amorphous 3:2:1 indium-gallium-zinc oxide, O atom (bonded to 1 In and 2 Ga; 3.13 Å from the defect) at an O vacancy (charge 0; the missing O was bonded to 2 In and 1 Ga; nearest metals In at 1.8 Å, In at 2.3 Å, Ga at 2.6 Å, Ga at 3.0 Å and Ga at 3.3 Å) by DFT (r2SCAN) (remark: not checked against measurements; a learned potential made the glass; it may ionize in a larger cell; with the core hole its sign may differ) → initial-state O 1s core-level binding energy shift relative to the O average in the defect-free film 0.81 eV, defect-induced initial-state shift in the O 1s binding energy of the same atom 0.05 eV
CH3I/α-cristobalite SiO2(101), single-silanol density 4.9 nm⁻², undissociated, 0.61 molecules/nm² by r²SCAN+rVV10 → surface distortion energy 0.04 eV, molecular deformation energy on adsorption 0.00 eV, interaction term of the adsorption energy, with adsorbate and surface in their deformed geometries -0.48 eV, dispersion component of the adsorption energy from the nonlocal correlation functional -0.19 eV, adsorption ΔZPE 0.02 eV, highest-frequency harmonic mode of the adsorbate 3201 cm^-1
O vacancy near the interfaces of HfO2 over SiO2 on Si(001), 2.6 Å into the amorphous SiO2 from interface 1, the upper (001) face of Si against SiO2, total charge 0, reaction: among the atoms of Si-Si + HF, a step that breaks F-H and forms Hf-O, O-Hf, Si-H and Si-F by r²SCAN+rVV10 + transition-state theory with a kT/h prefactor (remark: one path at one site in one model; a more direct path may be much lower; not checked against measurements) → log10 k_−1 (k_−1 in s⁻¹, reverse step, ZPE-corrected) at 125 °C -41.2, log10 k_−1 (k_−1 in s⁻¹, reverse step, ZPE-corrected) at 400 °C -18.9
TiSi [#62], random distribution of silicon vacancies, concentration 12% on the silicon sublattice, 6.2 per 100 sites overall by r²SCAN on PBEsol geometries → N(E_F) 0.66 states/(eV atom)
P-doped Σ3 (112)[1-10] symmetric tilt grain boundary of fcc Rh, interstitial solute, 1.41×10¹⁴ atoms/cm² by DFT (r2SCAN) → shortest P–Rh interatomic distance 2.19 angstrom, net atomic charge of the P solute from Bader analysis 0.24 e, expansion normal to the boundary relative to the clean boundary 0.15 angstrom
RuCl2(CO) adsorbed on Ru(0001) already carrying 5.9 N adatoms per square nanometre, slab cell with a surface area of 1.02 nm² by rev-vdW-DF2 (remark: the layer rearranges into a higher form than its reference, and a lower one may exist) → shortest bond between an Ru atom of the adsorbate and an Ru atom of the surface 2.48 angstrom, shortest adsorbate-to-substrate Cl–Ru bond distance 2.45 angstrom, d(Ru–C) in the adsorbate 1.88 angstrom, d(C–O) in the adsorbate 1.16 angstrom, d(Ru–Cl) in the adsorbate 2.37 angstrom
4H-SiC [P63mc], F on C's site, on the quasi-cubic site of C, net spin 0 μB at charge +3 and 1 μB at charge +2, in a metastable form at charge +3 by hybrid DFT (HSE06) (remark: one charge is never the lowest (negative U)) → offset ΔQ of the potential energy curve minima for charge states +3 and +2 2.52 amu^½ Å, maximum atomic displacement between charge states +3 and +2 0.47 angstrom
CH3NH* → CH3* + NH* over the Si-terminated (011) facet of PtSi (b < a < c) by optB88-vdW//rev-vdW-DF2 (remark: the same calculation in rev-vdW-DF2 missed its lab check) → forward barrier E_a,fwd, referenced to the adsorbed reactant 2.68 eV